First-principles data

[ωB97M-V//ωB97X-D3(BJ)] the gas-phase dissociative electron attachment e⁻ + SiCl2(OMe2) → SiCl2⁻ + Me2O (remark: not checked against measurements): thermochemical threshold energy at 0 K = -0.41 eV
[PBE0-D3(BJ)//ωB97X-D3(BJ)] Br⁺ fragment ion production via e⁻ + PtBr3 → PtBr2 + Br⁺ + 2e⁻ in the gas phase (remark: not checked against measurements): thermochemical threshold energy at 0 K = 13.38 eV
[ωB97M-V//ωB97X-D3(BJ)] gas-phase dissociative electron attachment e⁻ + BH(OMe) → BH + OCH3⁻ (remark: not checked against measurements): thermochemical threshold energy at 0 K = 3.53 eV
[CCSD(T)//ωB97X-D3(BJ)] H⁺ fragment ion production via e⁻ + P(O)H → PO + H⁺ + 2e⁻ in the gas phase (remark: not checked against measurements): thermochemical threshold energy at 0 K = 16.39 eV
[r2SCAN-D4//ωB97X-D3(BJ)] the gas-phase dissociative electron attachment e⁻ + TiCl3(OCH2CF3) → TiCl2(OCH2CF3) + Cl⁻ (remark: not checked against measurements): thermochemical threshold energy at 0 K = 0.67 eV
[PBE0-D3(BJ)//ωB97X-D3(BJ)] the gas-phase ion-pair formation e⁻ + CF3CHO → CF3CO⁺ + H⁻ + e⁻, parent molecule: trifluoroacetaldehyde (remark: not checked against measurements): thermochemical threshold energy at 0 K = 11.92 eV
[B2GP-PLYP-D3(BJ)//ωB97X-D3(BJ)] gas-phase ion-pair formation e⁻ + Ti(C5Me5)(OMe)2 → Ti(OMe)2⁺ + C5Me5⁻ + e⁻ (remark: not checked against measurements): thermochemical threshold energy at 0 K = 9.05 eV
[r2SCAN-D4//ωB97X-D3(BJ)] gas-phase dissociative ionization e⁻ + SrMe → Sr + CH3⁺ + 2 e⁻ (remark: not checked against measurements): thermochemical threshold energy at 0 K = 11.75 eV
[B2GP-PLYP-D3(BJ)//ωB97X-D3(BJ)] F⁺ fragment ion production via e⁻ + TiF4(CO) → TiF3(CO) + F⁺ + 2e⁻ in the gas phase (remark: not checked against measurements): thermochemical threshold energy at 0 K = 22.94 eV
[ωB97M-V//ωB97X-D3(BJ)] gas-phase ion-pair formation e⁻ + V(O)Me → VO⁺ + CH3⁻ + e⁻ (remark: not checked against measurements): thermochemical threshold energy at 0 K = 9.56 eV
[B2GP-PLYP-D3(BJ)//ωB97X-D3(BJ)] O⁺ fragment ion production via e⁻ + LaOF → LaF + O⁺ + 2e⁻ in the gas phase (remark: not checked against measurements): thermochemical threshold energy at 0 K = 20.92 eV
[ωB97M-V//ωB97X-D3(BJ)] gas-phase dissociative electron attachment e⁻ + TaF4(NHMe) → TaF3(NHMe)⁻ + F (remark: not checked against measurements): thermochemical threshold energy at 0 K = 4.78 eV
[B2GP-PLYP-D3(BJ)//ωB97X-D3(BJ)] the gas-phase ion-pair formation e⁻ + AlPhCl2 → AlCl2⁻ + Ph⁺ + e⁻ (remark: not checked against measurements): thermochemical threshold energy at 0 K = 9.99 eV
[B2GP-PLYP-D3(BJ)//ωB97X-D3(BJ)] the gas-phase dissociative ionization e⁻ + Si(OH)(OtBu)2 → Si(OH)(OtBu)⁺ + OtBu + 2 e⁻ (remark: not checked against measurements): thermochemical threshold energy at 0 K = 11.31 eV
[CCSD(T)//ωB97X-D3(BJ)] gas-phase dissociative electron attachment e⁻ + Me2S2 → CH3SSCH2⁻ + H, parent molecule: dimethyl disulfide (remark: not checked against measurements): thermochemical threshold energy at 0 K = 2.44 eV
[r2SCAN-D4//ωB97X-D3(BJ)] electron attachment to an isolated Sc(SH)2 molecule with dissociation into neutral Sc(SH) and the SH⁻ anion (remark: not checked against measurements; a ground state's spin is unsure): thermochemical threshold energy at 0 K = 1.64 eV
[B2GP-PLYP-D3(BJ)//ωB97X-D3(BJ)] electron-impact ion-pair formation from gas-phase Ir(NO) giving NO⁺ + Ir⁻ (remark: not checked against measurements; includes a large, rough spin-orbit shift): thermochemical threshold energy at 0 K = 11.24 eV
[B2GP-PLYP-D3(BJ)//ωB97X-D3(BJ)] gas-phase dissociative electron attachment e⁻ + AlMe2(nPr) → AlMe2 + nPr⁻ (remark: not checked against measurements): thermochemical threshold energy at 0 K = 3.38 eV
[r2SCAN-D4//ωB97X-D3(BJ)] gas-phase dissociative electron attachment e⁻ + MoOCl(NEt2) → MoO(NEt2)⁻ + Cl (remark: not checked against measurements; a ground state's spin is unsure): thermochemical threshold energy at 0 K = 3.88 eV
[ωB97M-V//ωB97X-D3(BJ)] gas-phase dissociative electron attachment e⁻ + GaMe2(SH) → GaMe(SH)⁻ + CH3 (remark: not checked against measurements): thermochemical threshold energy at 0 K = 1.51 eV
[ωB97M-V//ωB97X-D3(BJ)] the gas-phase dissociative ionization e⁻ + MoCpH(CO) → MoH(CO)⁺ + Cp + 2 e⁻ (remark: not checked against measurements): thermochemical threshold energy at 0 K = 10.95 eV
[B2GP-PLYP-D3(BJ)//ωB97X-D3(BJ)] gas-phase ion-pair formation e⁻ + Zn(CH2Ph)Cl → ZnCl⁻ + CH2Ph⁺ + e⁻ (remark: not checked against measurements): thermochemical threshold energy at 0 K = 7.65 eV
[CCSD(T)//ωB97X-D3(BJ)] gas-phase ion-pair formation e⁻ + AlMe(OH2) → Al(OH2)⁺ + CH3⁻ + e⁻ (remark: not checked against measurements): thermochemical threshold energy at 0 K = 8.04 eV
[r2SCAN-D4//ωB97X-D3(BJ)] the gas-phase ion-pair formation e⁻ + Y(EtCp)2 → Y(EtCp)⁺ (rearranged) + EtCp⁻ + e⁻ (remark: not checked against measurements): thermochemical threshold energy at 0 K = 7.51 eV
[B2GP-PLYP-D3(BJ)//ωB97X-D3(BJ)] Cl⁺ fragment ion production via e⁻ + SiH3Cl → SiH3 + Cl⁺ + 2e⁻ in the gas phase (remark: not checked against measurements): thermochemical threshold energy at 0 K = 17.46 eV
[CCSD(T)//ωB97X-D3(BJ)] gas-phase DEA reaction ZnClI + e⁻ → ZnI + Cl⁻ (remark: not checked against measurements): thermochemical threshold energy at 0 K = 0.87 eV
[r2SCAN-D4//ωB97X-D3(BJ)] the gas-phase dissociative electron attachment e⁻ + SnF(OH)2 → SnF(OH) + OH⁻ (remark: not checked against measurements): thermochemical threshold energy at 0 K = 0.17 eV
[PBE0-D3(BJ)//ωB97X-D3(BJ)] Cl⁺ fragment ion production via e⁻ + CCl3Br → CCl2Br + Cl⁺ + 2e⁻ in the gas phase: thermochemical threshold energy at 0 K = 15.75 eV
[r2SCAN-D4//ωB97X-D3(BJ)] gas-phase ion-pair formation e⁻ + SiH(vinyl) → SiH⁺ + C2H3⁻ + e⁻ (remark: not checked against measurements): thermochemical threshold energy at 0 K = 11.12 eV
[CCSD(T)//ωB97X-D3(BJ)] the gas-phase dissociative electron attachment e⁻ + ZrF4 → ZrF3⁻ + F (remark: not checked against measurements): thermochemical threshold energy at 0 K = 5.63 eV
[r2SCAN-D4//ωB97X-D3(BJ)] gas-phase DEA reaction CoF(NH2) + e⁻ → Co(NH2) + F⁻ (remark: not checked against measurements; an electronic state is unsure): thermochemical threshold energy at 0 K = 2.22 eV
[ωB97M-V//ωB97X-D3(BJ)] gas-phase DEA reaction TiOI + e⁻ → TiI + O⁻ (remark: not checked against measurements; unsure, as CCSD(T) disagrees): thermochemical threshold energy at 0 K = 5.48 eV